Simulation summary

Hf at the Σ5 symmetric tilt grain boundary on the (210) plane with [001] tilt axis in fcc Cu, one solute atom per 0.86 nm²
functional: DFT-PBEsol
remark: the same calculation in r2SCAN missed its lab check
ΔE_seg for the most stable segregation site, bulk Cu substitutional reference (negative = attractive): -0.93 eV